First-principles data

| compound | symmetry | system | theory | average DOS within approximately ±0.4 eV of the Fermi level [states/eV per atom] |
|---|---|---|---|---|
| SnCu2Te3 | Cm, #8 | iodine atom occupying a tellurium lattice site (I_Te) (next to 3 Cu and 1 Sn), 1 in 15 | mBEEF | 0.252 |